cubic diamond (C), substitutional technetium (TcC), charge +1, spin 1, about Td symmetry, nucleus: C with 4 C at 1.54 to 1.56 Å, 2.96 Å from the atom with the most spin, mean of 12 alike by PBEsol on HSE06 geometries -> carbon-13 contact hyperfine coupling -0.71 MHz, ¹³C anisotropic hyperfine parameter b (A∥ = a + 2b) 0.66 MHz, spin density integrated over the atom's Voronoi cell 0.001 electrons
CH₃OH* → CH₃* + OH* on CO-precovered Mo(110) (12.5 CO/nm²), slab area 1.12 × 10⁻¹⁴ cm² per cell by RPBE//rev-vdW-DF2 -> reverse activation energy relative to the separately adsorbed products 1.41 eV, ETS relative to the gas-phase reactant 2.53 eV, ΔEa,app (covered − clean), with gas-phase reference states 1.55 eV
organosilicate glass (SiCOH) with one methyl group to three Si (modelled as Si30C10O55H30), reaction Si-O + CH3OH → Si-OCH3 + H-O of one molecule with one Si-O bond, at one 1.62 Å bond picked for a low transition state, with the attacked Si bonded to 4 O, and the leaving O to 2 Si at an angle of 122° to the bond by rev-vdW-DF2 on r2SCAN+rVV10 geometries (remark: barely checked against measurements; the glass is a bond-switching model; probably about 0.2 eV too low, to judge by coupled cluster on molecules; a higher saddle may lie on the way) -> transition-state energy relative to the gas-phase molecule and pristine glass 0.54 eV, activation barrier ΔE‡ referenced to the molecule's most stable precursor state at the bond 1.12 eV
Nb (Im-3m), Sc on Nb's site by r2SCAN -> Bader charge on Sc 1.30 e, Sc site moment, m(Sc) 0 μ_B, relaxation volume 4.0 Å³, d_min(Sc-Nb) 2.94 Å
h-BN (P6₃/mmc, no. 194), substitutional beryllium on the boron site adjacent to a boron-on-nitrogen antisite (BeB–BN), at the measured lattice, charge 0, spin 1/2, about Cs symmetry, nucleus: N with 3 B at 1.49 Å and 1 Be at 1.92 Å, 3.6 Å from the atom with the most spin by PBEsol on HSE06 geometries -> ¹⁴N Fermi contact hyperfine constant 2.20 MHz, axial part b of the ¹⁴N hyperfine interaction (A∥ = a_iso + 2b) 0.55 MHz, quadrupolar coupling constant CQ for nitrogen-14 0.25 MHz, spin density integrated over the atom's Voronoi cell 0.009 electrons
the reaction Ni(dmap)2* → Ni(CH3N(CH3)CHCH(CH3)O)(dmap)* + H* on Ni/Si-terminated NiSi(111) precovered with 3.9 CH3 per nm², 1.54 nm² cell, dmap: 1-dimethylamino-2-propoxide by harmonic transition-state theory on r2SCAN+rVV10//rev-vdW-DF2 (remark: the same calculation in rev-vdW-DF2 missed its lab check on clean surfaces' barriers; the layer rearranges into a higher form than its reference, and a lower one may exist; may be too fast, as any rise to the separated fragments isn't counted) -> log10 of the probability of reaction per impinging gas molecule at 300 °C, provided the layer does not block it 0.0
clean Pd(111), C atom (bonded to H, 2 C and Ru; C-C 1.43 to 1.44 Å, C-Ru 2.17 Å; one of 3 alike) of intact adsorbed Ru(EtCp)2, θ = 0.95 nm⁻² by PBEsol ΔSCF on r2SCAN+rVV10 geometries (remark: its lab check passed, but had no case like this; partly dissociated, with a bond stretched by over 18%) -> binding energy of the C 1s photoemission line (zero at the Fermi level, calibrated using one measured line) 284.57 eV
a-InGaZnO₄ surface at a coverage of 6.9 OH/nm², band of the Si-N stretch of NH bonded to C and Si (mixed with the rock of SiH2 bonded to N and O; one mode per cell) at the reacting site before the step O-SiH2(NHtBu)* + H2O → O-SiH2(OH)* + tBuNH2 (earlier: SiH2(NHtBu)2 binds at O-H and loses NHtBu as tBuNH2), computational cell 1.2 nm² in area by PBEsol (remark: not checked against measurements; one small patch, and a learned potential made the glass; rough, from few k-points) -> in-plane IR intensity per cell (x + y) 14 km/mol